Calculated properties

[vdW-DF-C09] hexagonal PdPtSi (P6̄2m) (remark: doubtful): DOS within ~0.4 eV of E_F = 0.188 states/eV per atom
[PBE] Mg7La (P4/mmm), neutral Mg interstitial, under +2% of biaxial strain in the (001) plane, 64-atom cell: DOS within ~0.4 eV of E_F = 0.520 states/eV per atom
[PBEsol] Cr2AlB2 (Cmmm), Cd substituting for Al, 1 in 5: DOS within ~0.4 eV of E_F = 0.598 states/eV per atom
[r²SCAN] rock-salt yttrium monoselenide (Fm3̄m), phosphorus replacing selenium, site fraction 1/16: DOS within ~0.4 eV of E_F = 0.486 states/eV per atom
[SCAN] HfTi3N4 (Cmmm), Pb substituting for Ti (site 2 of 2), 16.7% Pb: DOS within ~0.4 eV of E_F = 0.461 states/eV per atom
[PBEsol] trigonal TaSiC₂ (P3m1), neutral silicon-site vacancy (site 2 of 3), calculated in a cell of 36 atoms: DOS within ~0.4 eV of E_F = 0.392 states/eV per atom
[optB88-vdW] ScNbS2Se2 (Pm): DOS within ~0.4 eV of E_F = 0.229 states/eV per atom
[GFN1-xTB (tight binding)] rhombohedral ordered Si₃.₅Ge₂.₅C (R3m), bismuth replacing germanium (site 4 of 5), site fraction 1/15: DOS within ~0.4 eV of E_F = 0.117 states/eV per atom